First-principles data

Task: estimate the HSE06 hybrid DFT result for the (11-20) surface plane of C2HfTaV (R3m) (9.3 Å film).
Answer: E_vac − E_F 3.21 eV